Computed values

Compound, Case, Theory, Remark, Result
alpha-trisilicon tetranitride, "cadmium-for-silicon substitution (CdSi), Wyckoff 6c, CN = 4 (N), d_avg = 1.73 Å", DD-RSH-CAM, -, emission width at 300 K (electron capture at charge -1) 0.70 eV
amorphous In-Ga-Zn oxide (In:Ga:Zn = 1:3:2), "O atom (bonded to 1 In and 2 Ga; 3.30 Å from the defect) at an O vacancy holding one H (charge +1; as H on metal; the missing O was bonded to 2 Ga and 1 Zn; nearest metals Ga at 1.7 Å, Zn at 1.9 Å, Ga at 2.1 Å, Ga at 2.9 Å and In at 3.5 Å)", r²SCAN, "not checked against measurements; a learned potential made the glass; without the cell's charged background, about 0.2 eV higher per unit of positive charge; with the core hole its sign may differ", initial-state O 1s binding-energy shift (relative to its element's mean in the defect-free film) -0.26 eV; initial-state O 1s binding-energy shift (relative to the same atom without the defect) -0.18 eV
"Mo (110), bare", "reaction EtOH → C2H5O* + H* (by C-H scission; EtOH = ethanol), A = 1.12 nm² per cell", optB88-vdW//r2SCAN+rVV10, r2SCAN+rVV10 missed its lab check on barriers, activation barrier (from the adsorbed state) 0.74 eV; transition-state energy (relative to the separated reactants) -0.22 eV
amorphous ternary oxide containing indium and gallium in a mole ratio of 1 to 1, "O atom (bonded to 1 In and 2 Ga; 1.70 Å from the defect) at interstitial H (charge -1; as a hydroxyl; nearest metals Ga at 2.5 Å, Ga at 2.5 Å, Ga at 2.5 Å, In at 2.5 Å and Ga at 3.1 Å)", r²SCAN, "not checked against measurements; a learned potential made the glass; metals trap two of the electrons, and in HSE06 such forms are almost never as stable as charge +1; includes a lasting rearrangement of the glass; without the cell's charged background, about 0.2 eV higher per unit of positive charge; with the core hole its sign may differ", initial-state O 1s binding-energy shift (relative to its element's mean in the defect-free film) -0.10 eV; initial-state O 1s binding-energy shift (relative to the same atom without the defect) 0.36 eV